First-principles data

PtSb2 (platinum diantimonide) [Fm-3m, cubic]
functional: DFT (PBEsol)
min. optical phonon freq. at Γ (imag. as negative): 112.6 cm⁻¹
dimensionless electron–phonon coupling λ_el-ph: 0.302
mean free path l_e of conduction electrons at 300 K: 13.29 nm

Re3Si4 [I4/mmm, tetragonal], under 8 GPa pressure
functional: r2SCAN meta-GGA
remark: without LO-TO splitting
ω_max(Γ): 456 cm⁻¹

ZrTaB4 [P6/mmm, hexagonal]
functional: mBEEF
ΔH_f: -0.8 eV atom⁻¹

AlAsO4 [I41md]
functional: PET-OMat-S+D3(BJ) (machine-learned potential)
polycrystalline shear modulus in the Voigt-Reuss-Hill approximation: 107.3 GPa
Young's modulus (Voigt–Reuss–Hill average): 274.9 GPa
energy difference ΔE with respect to the I-4 phase: -59.00 meV per atom
Poisson's ratio (Hill): 0.281
polycrystalline longitudinal sound velocity: 8.391 km/s
polycrystalline transverse sound velocity: 4.630 km/s

MgCdSi2P4 [I-4], +1.2% biaxial strain in the (001) plane
functional: HISS
mean atomic volume: 21 Å^3/atom

ordered K0.5Rb0.5LiCdO2 [Cm, monoclinic]
functional: r2SCAN meta-GGA
average electron effective mass: 0.33 m0

PtRuO4 [Cmmm, orthorhombic]
functional: HSE06 hybrid DFT
remark: doubtful: the run may have ended in a false, metastable or unconverged electronic or spin state
near-Fermi-level density of states (DOS, window half-width ≈ 0.2 eV): 0.209 states/eV per atom

MgIn3Ga2O8 [Imm2]
functional: DFT (PBEsol)
ΔH_f: -1.8 eV atom⁻¹